Simulation summary

| formula | case | functional | remark | result |
|---|---|---|---|---|
| Ge–Ta pair (neutral atoms, isolated) | lowest electronic state found, head-on collision, vs. center-of-mass energy | scalar-relativistic r²SCAN | not checked against measurements; lacks spin-orbit coupling, which matters here | classical turning point at 1 eV 1.835 Å; classical turning point at 3 eV 1.756 Å; classical turning point at 10 eV 1.598 Å; classical turning point at 30 eV 1.385 Å; classical turning point at 100 eV 1.121 Å |
| He–V pair (neutral atoms, isolated) | lowest electronic state found, head-on collision, vs. center-of-mass energy | scalar-relativistic ωB97M-V | not checked against measurements | classical turning point at 1 eV 1.565 Å; classical turning point at 3 eV 1.306 Å; classical turning point at 10 eV 1.049 Å; classical turning point at 30 eV 0.804 Å; classical turning point at 100 eV 0.545 Å; classical turning point at 300 eV 0.366 Å |
| In–Pb pair (neutral atoms, isolated) | lowest electronic state found, head-on collision, vs. center-of-mass energy | scalar-relativistic LDA | not checked against measurements | classical turning point at 300 eV 1.030 Å; classical turning point at 1000 eV 0.771 Å; classical turning point at 3000 eV 0.567 Å |
| Si–Tl pair (neutral atoms, isolated) | lowest electronic state found, head-on collision, vs. center-of-mass energy | scalar-relativistic MP2 | not checked against measurements | classical turning point at 300 eV 0.833 Å; classical turning point at 1000 eV 0.587 Å |